First-principles data

* Zn$_3$Ru$_2$La in P6/mmm: DFT-PBEsol C33 254.2 GPa, C44 62.36 GPa, direction-averaged Drude plasma frequency 4.135 eV, ħω_p,ab 2.904 eV, c-axis Drude plasma frequency 5.867 eV, mean ρ$_0$ × λ over crystal directions 13.91 10⁻¹⁶ Ω m²
* AgGa3As2Se2 in P-4m2: MS0 hole eff. mass (directional harmonic avg.) 0.111 mₑ
* MgTiIrIn in F-43m: DFT-r2SCAN hole eff. mass (directional harmonic avg.) 0.683 mₑ, polycrystalline shear modulus in the Voigt-Reuss-Hill approximation 45.00 GPa, polycrystalline Young's modulus (Hill) 122.6 GPa, C11 172.8 GPa, C12 135.4 GPa
* Bi$_2$Mn$_2$Ca in P2$_1$/m: PET-OMat-S (machine-learned potential) (remark: not the ground state) lowest optical-branch frequency at the BZ center (negative for an imaginary mode) 39.89 1/cm
* Nb$_2$Ti in Cmcm: PET-MAD-S 1.6 (machine-learned potential) lowest optical-branch frequency at the BZ center (negative for an imaginary mode) 60.86 1/cm
* GaZnAsO in Pca2$_1$: DFT-r2SCAN (remark: doubtful) mean electronic dielectric constant ε$_∞$ 8.659, zero-frequency electronic refractive index (directional average) 2.943
* rubidium hexafluorotantalate in Fm$\bar{3}$m, +1% [111] uniaxial strain: DFT-r2SCAN (remark: doubtful: two programs disagree under PBEsol) lowest optical-branch frequency at the BZ center (negative for an imaginary mode) 14.44 1/cm
* AuIn in Pnma: MACE-MPA-0 (machine-learned potential) lowest optical-branch frequency at the BZ center (negative for an imaginary mode) 31.77 1/cm